Simulation summary

| Compound | Symmetry | Method | Formation energy per atom [eV atom⁻¹] | lab value |
|---|---|---|---|---|
| Pt2In2Pb | P6_3/mmc, no. 194 | DFT-r2SCAN | -0.48 | - |
| AgCuAl2Te4 | I-42m, no. 121 | HSE06+D3 | -0.38 | - |
| eta-Hf3N2 | R-3m | DFT-r2SCAN | -1.61 | - |
| Ti2GaN | P63/mmc | DFT-r2SCAN | -1.33 | - |
| Pd4S | P-42_1c, no. 114 | DFT-r2SCAN | -0.22 | formation enthalpy = -16.5 kcal/mol (298 K) |
| Re10Ga11Si9 | P4, no. 75 | DFT-r2SCAN | -0.29 | - |
| CaSnI4 | C2/m, no. 12 | HSE06+D3 | -1.17 | - |
| Dy5Pd2Sb | I4/mcm, no. 140 | DFT-r2SCAN | -0.86 | - |
| MoSb2 | C2/m, no. 12 | DFT-r2SCAN | 0.01 | - |
| Mg3Pd2Pt | Cmmm | DFT-r2SCAN | -0.79 | - |
| CaRhGe | Pnma, no. 62 | DFT-r2SCAN | -0.80 | - |
| Li2ZnSnO4 | I-4 | r²SCAN+rVV10 | -1.90 | - |